crystal, system, functional, remark, shortest O–H bond length [Å], maximum O–H bond length [Å], d(O–Al) [Å], H···O distance of the donated hydrogen bond [Å]
"hydroxylated α-Al2O3(0001), with 5.1 terminal OH and 5.1 bridging OH per nm²", "surface O atom (bonded to 2 H and Al; donating an H bond to O; 0.1 Å below the adsorbate-free surface's top heavy atom) beside intact adsorbed aniline, coverage 0.73 per nm²", r²SCAN+rVV10, "at best metastable, as a reacted form is lower; a bond of the surface opens", 0.97, 1.01, 2.02, 1.69